Within transition-state theory on r2SCAN+rVV10, the reaction O-H* + RuCp2 → O-Ru(C5H5)* + CpH (RuCp2 = bis(cyclopentadienyl)ruthenium) on amorphous SiO2 surface with an OH density of 4.1 nm⁻² (1.45 nm² cell, gas at 10 Pa) (remark: this method missed its lab check on sticking probabilities; includes a surface proton's move; one patch of a glass that a learned potential made; the reference surface relaxed to a lower form; the slab has a lower form) is found to have a log10 of the reverse rate constant in s⁻¹ (250 °C) of 12.0.
The reaction AcOH → OAc* + H* (by O-H scission, with the H going to the surface's N; AcOH = acetic acid) on clean TiN(100) (1.16 nm² cell, gas at 10 Pa) was studied in transition-state theory on rev-vdW-DF2//r2SCAN+rVV10 (remark: this method missed its lab check on sticking probabilities; its electronic state is in doubt; the saddle may be that of another motion), where its log10 of the reverse rate constant in s⁻¹ (250 °C) equals 8.9 and its log10 of the forward rate per site in s⁻¹, ignoring the reverse reaction (250 °C) equals 4.5.
Within transition-state theory on r2SCAN+rVV10, the reaction WCl5 → WCl4* + Cl* at a full inhibitor layer of (dimethylamino)trimethylsilane (bound by SiMe3(NMe2) → SiC5H14N* + ½ H2; 2.0 per nm²), less one molecule per cell, on bare (110) face of tungsten (1.48 nm² cell, gas at 10 Pa) (remark: not checked against measurements; from a constrained structure, not a true saddle; other bonds change too; with estimated vibrations) is found to have a log10 of the reverse rate constant in s⁻¹ (400 °C) of 8.0.
The reaction HfCl4 → HfCl3* + Cl* on wurtzite CoO(0001) with 5.7 bridging OH per nm² (a model of native cobalt oxide) (1.40 nm² cell, gas at 10 Pa) was studied in transition-state theory on optB88-vdW//r2SCAN+rVV10 (remark: r2SCAN+rVV10 missed its lab check on sticking probabilities; this method nearly closes the oxide's gap), where its log10 of the reverse rate constant in s⁻¹ (250 °C) equals 5.0 and its log10 of the reaction probability per collision (250 °C) equals 0.0.
The reaction C4H11OSi* + H2 → SiMe3(OMe) + H* at a full inhibitor layer of methoxytrimethylsilane (bound by SiMe3(OMe) → SiC4H11O* + ½ H2; 2.6 per nm²) on bare Mo(110) (1.54 nm² cell, gas at 10 Pa) was studied in transition-state theory on optB88-vdW//r2SCAN+rVV10 (remark: r2SCAN+rVV10 missed its lab check on layers' densities and losses; a barrierless path may exist; a higher saddle may lie on the way; a lower path may exist; the saddle covers only part of the step), where its log10 of the reverse rate constant in s⁻¹ (250 °C) equals 7.7 and its log10 of the reaction probability per collision (250 °C) equals -5.3.
Within transition-state theory on r2SCAN+rVV10, the reaction RuO4 → RuO3* + O* at a full inhibitor layer of bis(dimethylamino)dimethylsilane (bound by SiMe2(NMe2)2 → SiC6H17N2* + ½ H2; 1.9 per nm²) on bare Ru(0001) (1.57 nm² cell, gas at 10 Pa) (remark: not checked against measurements; from a constrained structure, not a true saddle; other bonds change too; the inhibitors move aside, over an unknown barrier; with estimated vibrations) is found to have a log10 of the reverse rate constant in s⁻¹ (250 °C) of -1.4.
Within transition-state theory on rev-vdW-DF2//r2SCAN+rVV10, the reaction N-H* + Mo(NMe2)4 → N-Mo(NMe2)3* + HNMe2 (Mo(NMe2)4 = tetrakis(dimethylamido)molybdenum) on AlN(0001) with a mixed 3:1 NH2:NH3 termination, one group on every top Al atom (1.00 nm² cell, gas at 10 Pa) (remark: this method missed its lab check on sticking probabilities; a lower path may exist; a structure isn't fully relaxed; crowded by its periodic images; its electronic state is in doubt; the polar slab has an unscreened field) is found to have a log10 of the reverse rate constant in s⁻¹ (250 °C) of -2.6.
Within transition-state theory on optB88-vdW//r2SCAN+rVV10, the reaction O-H* + Hf(OtBu)4 → O-Hf(OtBu)3* + tBuOH (Hf(OtBu)4 = tetrakis(tert-butoxo)hafnium) at a full inhibitor layer of bis(dimethylamino)dimethylsilane (bound by SiMe2(NMe2)2 + H* → SiC4H12N* + C2H7N; 1.7 per nm²), less one molecule per cell, on amorphous HfO2 surface with an OH density of 6.7 nm⁻² (1.19 nm² cell, gas at 10 Pa) (remark: not checked against measurements; one patch of a glass that a learned potential made; with estimated vibrations) is found to have a log10 of the reverse rate constant in s⁻¹ (250 °C) of 10.6 and a log10 of the reaction probability per collision (250 °C) of 0.0.
Within transition-state theory on optB88-vdW//r2SCAN+rVV10, the reaction Hf(NMe2)4 → C8H23HfN4* + H* (by C-H scission; Hf(NMe2)4 = tetrakis(dimethylamido)hafnium) at a full inhibitor layer of hexafluoroacetylacetone (enol) (bound by Hhfac → C5HO2F6* + ½ H2; 2.7 per nm²), less one molecule per cell, on bare (111) face of copper (1.48 nm² cell, gas at 10 Pa) (remark: not checked against measurements; a product has no bond to the surface, and might desorb; an unconfirmed saddle; the inhibitors move aside, over an unknown barrier; with estimated vibrations) is found to have a log10 of the reverse rate constant in s⁻¹ (250 °C) of 9.7.
The reaction [C2H5O]* + Mo(NtBu)2(NMe2)2 → NMe2* + [C2H5O]Mo(NtBu)2(NMe2) (Mo(NtBu)2(NMe2)2 = bis(tert-butylimido)bis(dimethylamido)molybdenum) at a full inhibitor layer of ethanol (bound by EtOH + OH* → C2H5O* + H2O; 5.4 per nm²) on amorphous Al2O3 surface with an OH density of 7.2 nm⁻² (1.11 nm² cell, gas at 10 Pa) was studied in transition-state theory on ωB97M-V//r2SCAN+rVV10 (remark: not checked against measurements; from a constrained structure, not a true saddle; in the adsorbed product the ligand only bridges to the surface; one patch of a glass that a learned potential made; the constraint may raise the top; the products lie above the transition state; the slab has a lower form; with estimated vibrations), where its log10 of the reverse rate constant in s⁻¹ (250 °C) equals 8.7.
The reaction [C4H9O3P]H* + HfCl4 → [C4H9O3P]HfCl3* + HCl at a full inhibitor layer of butylphosphonic acid (bound by BuPO3H2 + OH* → PC4H10O3* + H2O; 3.4 per nm²) on amorphous MoO3 with 4.1 OH per nm² (a model of molybdenum's native oxide) (1.46 nm² cell, gas at 10 Pa) was studied in transition-state theory on optB88-vdW//r2SCAN+rVV10 (remark: not checked against measurements; a chelated product may be lower; from a constrained structure, not a true saddle; one patch of a glass that a learned potential made; with estimated vibrations), where its log10 of the reverse rate constant in s⁻¹ (250 °C) equals 10.2.
The reaction O-H* + MoCl5 → O-MoCl4* + HCl on OH-covered Cu2O(100) (5.6 bridging OH per nm²), a model for native Cu oxide (1.43 nm² cell, gas at 10 Pa) was studied in transition-state theory on rev-vdW-DF2//r2SCAN+rVV10 (remark: this method missed its lab check on sticking probabilities; a lower path may exist), where its log10 of the reverse rate constant in s⁻¹ (250 °C) equals 8.0 and its log10 of the reaction probability per collision (250 °C) equals 0.0.
The reaction MoO2Cl2 → MoO2Cl* + Cl* at a full inhibitor layer of bis(dimethylamino)dimethylsilane (bound by SiMe2(NMe2)2 → SiC6H17N2* + ½ H2; 1.2 per nm²) on bare Pt(111) (1.67 nm² cell, gas at 10 Pa) was studied in transition-state theory on optB88-vdW//r2SCAN+rVV10 (remark: not checked against measurements; from a constrained structure, not a true saddle; with estimated vibrations), where its log10 of the reverse rate constant in s⁻¹ (400 °C) equals 11.6 and its log10 of the forward rate per site in s⁻¹, ignoring the reverse reaction (400 °C) equals 4.2.
Within transition-state theory on HSE06-D3(BJ)//r2SCAN+rVV10, the reaction O-H* + Hf(NMe2)4 → O-Hf(NMe2)3* + HNMe2 (Hf(NMe2)4 = tetrakis(dimethylamido)hafnium) at a full inhibitor layer of trimethoxy(propyl)silane (bound by Si(nPr)(OMe)3 + H* → SiC5H13O2* + CH4O; 1.6 per nm²), less one molecule per cell, on amorphous Ta2O5 surface with an OH density of 4.7 nm⁻² (1.27 nm² cell, gas at 10 Pa) (remark: not checked against measurements; a higher saddle may lie on the way; an unconfirmed saddle; one patch of a glass that a learned potential made; the slab has a lower form; with estimated vibrations) is found to have a log10 of the reverse rate constant in s⁻¹ (250 °C) of -0.7 and a log10 of the reaction probability per collision (250 °C) of -0.3.
The reaction [C5H8O2]H* + RuO4 → [C5H8O2]ORuO2(OH)* at a full inhibitor layer of pivalic acid (bound by tBuCOOH + NH2* → C5H9O2* + NH3; 3.4 per nm²) on amorphous Si3N4 with surface densities of 4.3 NH2 and 4.3 NH per nm² (1.16 nm² cell, gas at 10 Pa) was studied in transition-state theory on optB88-vdW//r2SCAN+rVV10 (remark: not checked against measurements; an unconfirmed saddle; its edge-sharing tetrahedra may be unusually reactive; one patch of a glass that a learned potential made; the slab has a lower form; with estimated vibrations), where its log10 of the reverse rate constant in s⁻¹ (250 °C) equals -3.4 and its log10 of the reaction probability per collision (250 °C) equals -11.8.
Within transition-state theory on optB88-vdW//r2SCAN+rVV10, the reaction MoCl5 → MoCl4* + Cl* on hydroxylated m-ZrO2(-111) with 4.5 × 10¹⁴ bridging OH/cm² (1.33 nm² cell, gas at 10 Pa) (remark: r2SCAN+rVV10 missed its lab check on sticking probabilities; an unconfirmed saddle; other bonds change too; the saddle may be that of another motion; with estimated vibrations) is found to have a log10 of the reverse rate constant in s⁻¹ (250 °C) of 7.0.